First-principles data

Compound; Space group; System; Functional; Remark; Result
Al3IrTa2(10-10) surface; P63/mmc; slab thickness = 8.9 Å; DFT-HSE06; -; D(E) averaged from about 0.2 eV below to about 0.2 eV above E_F 0.311 states/eV per atom
BaNi2O8P2; R-3; Ge substitutional on P, 1 out of 8; DFT-r2SCAN; not the ground state; "calculated widest DOS gap near the Fermi level E_F 2.396 eV; calculated highest occupied to lowest unoccupied eigenvalue gap 0.208 eV"
GaAlBAs3; Imm2; (010) surface, 11.3 Å film; DFT (LDA); doubtful; vacuum work function 4.84 eV
In2Pd9Ta; I4/mmm; -; DFT-PBEsol; -; D(E) averaged from about 0.4 eV below to about 0.4 eV above E_F 0.428 states/eV per atom
BrCl2INb; Immm; neutral I-site vacancy, 30-atom supercell; rVV10; -; "net magnetic moment of the simulation cell (spin only) 1 μB; maximum site-projected spin moment 0.148 μB"
Co3Cr; P63/mmc; -; DFT-PBEsol; doubtful; total magnetic moment per atom 0.22 μB per atom
La2Rh4Sb3Zr; P-4m2; -; DFT-r2SCAN; -; "lattice constant a 4.399 Å; unit-cell parameter c 11.19 Å"
AlIrMn2(110) surface; F-43m; slab thickness = 6.2 Å; DFT-PBEsol; -; surface energy γ 2.84 J/m²
IrPdCuGa; F-43m; neutral Pd vacancy, 32-atom cell, from the pure elements; DFT-HSE06; doubtful: it includes the strain energy of another functional's geometry; E_form 1.66 eV
Mg2BeS2Se; I4mm; -; DFT-PBEsol; doubtful; harmonic average of the effective mass of holes over crystal directions 0.422 m_0
S8TaV2W; P-6m2; -; r2SCAN+D3(BJ); -; "D(E) averaged from about 0.4 eV below to about 0.4 eV above E_F 0.263 states/eV per atom; near-E_F spin polarization -24.86 %; maximum site-projected spin moment 1.086 μB"
O6ScTaZr; P42nm; -; DFT-HSE06; -; V/N 12.1 Å³/atom
La2Pt6Zn; P-3m1; -; DFT-PBEsol; -; heat of formation -0.84 eV per atom
Cu3Sn; P63/mmc; Fe substitutional on Sn, 1 out of 6; DFT-r2SCAN; -; "D(E) averaged from about 0.4 eV below to about 0.4 eV above E_F 0.308 states/eV per atom; near-E_F spin polarization -14.21 %; net magnetic moment of the simulation cell (spin only) 3.234 μB; maximum site-projected spin moment 3.209 μB"
Nb8Mo6IrRu; Fmmm; -; DFT-r2SCAN; -; "D_calc 10.14 g/cc; mean nearest-neighbour distance 2.759 Å; lattice constant a 6.404 Å; unit-cell parameter b 9.101 Å; unit-cell parameter c 18.12 Å; mean nearest-neighbour (NN) distance of ruthenium for a coordination number of 8 2.778 Å"
CaNNiP(100) surface; P4/nmm; slab thickness = 9.0 Å; DFT-PBEsol; -; calculated band gap 0.00 eV
titanium(IV) selenide(001) surface; Fd-3m; slab thickness = 12.6 Å; DFT-r2SCAN; -; vacuum work function 5.60 eV
Pb4S2SeTe; C2; neutral Pb-on-Te antisite defect, 32-site supercell, all Δμ = 0 relative to the elemental phases; DFT-HSE06; doubtful: it includes the strain energy of another functional's geometry; E_form 2.73 eV
Gd2GeNi8Si; Immm; -; DFT-HSE06; -; V/N 13.8 Å³/atom
In2SnZr5; I4/mcm; -; SG4; -; D(E) averaged from about 0.4 eV below to about 0.4 eV above E_F 1.159 states/eV per atom
MgPb4S4Se; C2/m; (110) surface, 11.6 Å film; TASK; -; EA 2.40 eV
In4MgMnS5Se3; Cm; -; DFT-PBEsol; -; "mean nearest-neighbour (NN) distance of sulfur for a coordination number of 4 2.575 Å; mean nearest-neighbour (NN) distance of selenium for a coordination number of 4 2.670 Å"
Al2LaPd4Y; P-6m2; neutral Y-on-Pd antisite defect (11-fold site), 32-atom supercell; DFT-r2SCAN; -; D(E) averaged from about 0.4 eV below to about 0.4 eV above E_F 0.562 states/eV per atom
AgBiNi3Sn2(010) surface; Cm; slab thickness = 4.2 Å; r2SCAN+rVV10; doubtful: it includes the strain energy of another functional's geometry; surface energy γ 1.09 J/m²